Computed values

At the optB88-vdW level, substitutional Pd (site 2 of 2) in 4H-germanium in P63/mmc (on 1 of 32 sublattice sites) (remark: doubtful: it includes the strain energy of another functional's geometry) shows a substitution energy E_sub of 0.49 eV. According to PBEsol, Au at the Cu position in CoNi2Cu in P4/mmm (on 1 of 8 sublattice sites) has a substitution energy E_sub of 0.26 eV. At the r2SCAN+SOC level, Si at the Al position in TiTa2AlC2 in P63/mmc (on 1 of 8 sublattice sites) (remark: doubtful: it includes the strain energy of another functional's geometry) shows a substitution energy E_sub of 0.32 eV. According to PBEsol, Te substituting for Se (4-fold site) in Bi2Se3O10 in C2/c (1 in 6) has a substitution energy E_sub of 0.27 eV. According to MACE-MPA-0 (machine-learned potential), P at the Si position (next to 3 C) in Ge2SiC in Pm (on 1 of 6 sublattice sites) (remark: doubtful: it relaxed to a cell whose proportions differ from the given one's by over 8%) has a substitution energy E_sub of 0.85 eV. At the r²SCAN level, Cd substituting for Bi in Sc4C2Bi in R-3m (1 in 4) shows a substitution energy E_sub of 0.67 eV. According to r2SCAN+D3(BJ)+SOC, Sb substituting for Te (site 1 of 2) in Pt4S3Se3Te2 in P1 (1 in 4) (remark: doubtful: it includes the strain energy of another functional's geometry) has a substitution energy E_sub of 0.14 eV. At the r²SCAN level, Mn at the Ti position in Cu3Au-type TiIr3 (on 1 of 8 sublattice sites) (remark: doubtful) shows a substitution energy E_sub of 2.42 eV. At the PBEsol level, O at the N position (site 1 of 3) in Ta2Nb4CN5 in P-6m2 (on 1 of 20 sublattice sites) shows a substitution energy E_sub of -1.46 eV. According to BEEF-vdW, In at the Ga position in Zr2GaC in R3m (on 1 of 7 sublattice sites) has a substitution energy E_sub of 0.29 eV. At the r2SCAN+D3(BJ)-ATM+SOC level, Be substituting for As in Sb2AsS2 in C2/m (1 in 6) shows a substitution energy E_sub of 1.68 eV. At the r²SCAN level, In at the Pd position in BaPdGa6 in P4/mmm (on 1 of 4 sublattice sites) shows a substitution energy E_sub of 1.52 eV.